Compound & Symmetry & Case & Theory & Remark & Result & measured \\
\hline
GaN & - & neutral native N interstitial, 36-atom supercell at +3.6% (0001) epitaxial strain & GGA-PBE & - & largest displacement magnitude among host-lattice atoms 0.580 angstrom & - \\
BAlN$_{2}$ & Pmn2$_{1}$, #31 & - & DFT-LDA & - & computed E$_{g}$ (direct) 4.565 eV & - \\
α-Li$_{3}$BN$_{2}$ & - & Ge substituting for B, 1 out of 4 & HSEsol & doubtful & M$_{tot}$ per cell 0.250 Bohr magnetons; largest on-site spin moment 0.065 Bohr magnetons & - \\
InGa$_{3}$Se$_{4}$ & P3m1, #156 & Sn substituting for In (site 2 of 2), 1 out of 6 & PET-OMat-S+D3(BJ) (machine-learned potential) & - & ΔE$_{sub}$ 0.64 eV & - \\
WMo$_{2}$(001) surface & Fmmm, #69 & slab thickness = 6.7 Å & PW91 & - & computed E$_{gap}$ 0.00 eV & - \\
Bi$_{2}$S$_{3}$ & - & P substituting for S (3-fold site) in a sheet, x_P = 4.76% & HSE06 hybrid DFT & - & electron affinity (EA) 6.40 eV & - \\
Lu2CaS4 & I41/amd & In substituting for Ca, 1 in 4 & GGA-PBE & doubtful & M$_{tot}$ per cell 0.108 Bohr magnetons; largest on-site spin moment 0.029 Bohr magnetons & - \\
TiGeSi(001) surface & C2/c, #15 & slab thickness = 8.6 Å & GGA-PBE & - & electronic density of states near the Fermi level (within about 0.2 eV) 0.854 states/eV per atom & - \\
GeC & P63/mmc & sheet, 4 layers & DFT-LDA & - & cleaving energy 0.21 J m-2 & - \\
MoPb$_{2}$(0001) surface & P6$_{2}$22, #180 & slab thickness = 10.1 Å & r2SCAN meta-GGA & - & surface energy 0.67 J m-2 & - \\
In2PBr & Pmn21 & - & PET-OMat-S+D3(BJ) (machine-learned potential) & without LO-TO splitting & highest phonon wavenumber at q = 0 (without LO–TO splitting) 273 cm⁻¹ & - \\
WZ InP(11-20) surface & - & slab thickness = 8.3 Å & HSE06@PBE & - & valence band maximum below the vacuum level 5.77 eV & InP (F-43m): ionisation energy 5.7 eV (photoemission threshold) \\
Ba$_{4}$Sn$_{2}$TiNbO$_{12}$ & I4/mmm, #139 & - & GGA-PBE & - & E$_{f}$ -2.58 eV/atom & - \\
CaF2 & Fm-3m & O substituting for F, 1 in 16 & GGA-PBEsol & - & computed largest energy gap near the Fermi level 5.972 eV; computed gap between the highest occupied and lowest unoccupied levels 0.000 eV & undoped CaF2 (Fm-3m): band gap 12.0 eV (approximate value) \\
B$_{4}$N$_{2}$PAs(11-20) surface & P3m1, #156 & slab thickness = 7.4 Å & GGA-PBE & doubtful: the cells may differ in a second way, such as a distortion that only some of them made, so their differences needn't come from the stated change & valence band maximum below the vacuum level 4.51 eV & - \\
Pt$_{2}$SSe$_{3}$ & P2/m, #10 & isolated sheet, 2-layer & PBE+D3(BJ) & - & average nearest-neighbour interatomic distance 2.462 angstrom; separation of the outermost nuclei along the surface normal 17.21 angstrom; mean layer spacing 9.723 angstrom & - \\
Rh3Te2 & Cmcm & (100) surface, 7.4 Å film & GGA-PBE & - & electronic density of states near the Fermi level (within about 0.2 eV) 0.537 states/eV per atom & - \\
Sb$_{2}$S$_{3}$ & R-3m, #166 & isolated sheet, 1L nanosheet & PBE+D3(BJ) & - & m$_{e}$* 0.16 m_0 & - \\
InGaNAs & - & (11-20) thin film, approximately 7 Å thick, indexed in the ordered unit cell, with Sb on the outermost As sites & GGA-PBEsol & - & average nearest-neighbour interatomic distance 2.168 angstrom; separation of the outermost nuclei along the surface normal 7.354 angstrom; separation between a replacement atom and the closest atom in the rest of the thin film 2.745 angstrom & - \\
HfWO$_{4}$(100) surface & Cmmm, #65 & slab thickness = 10.2 Å & GGA-PBE & - & electronic density of states near the Fermi level (within about 0.2 eV) 0.461 states/eV per atom & - \\
RhCuAl$_{2}$(110) surface & P4/mmm, #123 & slab thickness = 4.2 Å & RPBE & - & computed E$_{gap}$ 0.00 eV & - \\
CoCu & C2/m & (100) surface, 16.2 Å film & AM05 & doubtful: it includes the strain energy of another functional's geometry & surface energy 2.41 J m-2 & - \\
HfZr$_{2}$TiN$_{2}$ & Amm2, #38 & - & vdW-DF-C09 & doubtful: it includes the strain energy of another functional's geometry & E$_{f}$ -1.55 eV/atom & - \\
L12 Pd3Au & Pm-3m & (111) surface, 6.8 Å film & GGA-PBEsol & - & computed E$_{gap}$ 0.00 eV & - \\
SnGe$_{3}$(100) surface & Pmn2$_{1}$, #31 & H-passivated thin film, t = 4.2 Å & GGA-PBE & - & slab thickness between the outermost non-H nuclei 2.135 angstrom; minimum interatomic distance excluding H atoms 2.455 angstrom & - \\
C15 CaPt2 & Fd-3m & neutral Pt vacancy, 24-atom cell & GGA-PBE & - & average outward movement of the atoms coordinating the defect site -0.003 angstrom; largest displacement magnitude among host-lattice atoms 0.040 angstrom & - \\
TaNb4N5 & P-6m2 & - & GGA-PBEsol & - & E$_{f}$ -1.33 eV/atom & - \\
TiGeO4 & Cmmm & - & HSE06 hybrid DFT & - & computed largest energy gap near the Fermi level 2.751 eV; computed gap between the highest occupied and lowest unoccupied levels 2.751 eV & - \\
In$_{4}$Se$_{3}$S & C2/m, #12 & - & r2SCAN+D4 & doubtful: it includes the strain energy of another functional's geometry & E$_{f}$ -0.68 eV/atom & - \\
GeHfO4 & Cmmm & (100) surface, 9.8 Å film & HSE06@PBE & - & valence band maximum below the vacuum level 8.91 eV & - \\
MoSe2 & - & sheet & PBEsol+U & - & electron affinity (EA) 3.76 eV & - \\
AuAg3 & R-3m & (11-20) surface, 7.2 Å film & MACE-MPA-0 (machine-learned potential) & - & surface energy 0.85 J m-2 & - \\